r2SCAN run on low-density amorphous InGaZnO4 (5.24 g/cm³), O atom (bonded to 2 In, 1 Ga and 1 Zn; 2.68 Å from the defect) at an O vacancy holding one H (charge -1; as H on metal; the missing O was bonded to 2 In, 1 Ga and 1 Zn; nearest metals Zn at 1.8 Å, Ga at 1.9 Å, In at 2.0 Å, In at 2.6 Å and In at 3.8 Å) (remark: such values missed their lab check; a learned potential made the glass; it may ionize in a larger cell; metals trap two of the electrons, and in HSE06 such forms are almost never as stable as charge +1) finished: ¹⁷O quadrupolar coupling constant C_Q = 3.00 MHz, EFG tensor asymmetry = 0.38